| Crystal | Space group | System | Theory | Remark | Formation energy per atom [eV/atom] |
|---|---|---|---|---|---|
| MgCdNF | P3m1 | - | GGA-PBEsol | - | -0.97 |
| trigonal Ru-Ir-Co compound Ru3Ir2Co | P-3m1 | - | PW91 | doubtful: it includes the strain energy of another functional's geometry | 0.10 |
| WMoSe4 (tungsten molybdenum selenide) | - | 2D slab | PW91 | doubtful: it includes the strain energy of another functional's geometry | -0.48 |
| rhombohedral Ag3Au3Sb2 (silver gold antimonide) | R3m | - | GGA-PBEsol | - | 0.11 |
| orthorhombic WMoPdSi3 (tungsten molybdenum palladium silicide) | Amm2 | - | MACE-MPA-0 (machine-learned potential) | - | -0.19 |
| tetragonal PbTi2SnS6 (lead titanium tin sulfide) | P4/mmm | - | r²SCAN | doubtful: it includes the strain energy of another functional's geometry | -0.84 |
| Ge7C | Amm2 | - | r2SCAN+SOC | doubtful: it includes the strain energy of another functional's geometry | 0.33 |
| rhombohedral Ga4TeSe2S | R3m | - | PET-MAD-S 1.6+D3(BJ) (machine-learned potential) | - | -0.63 |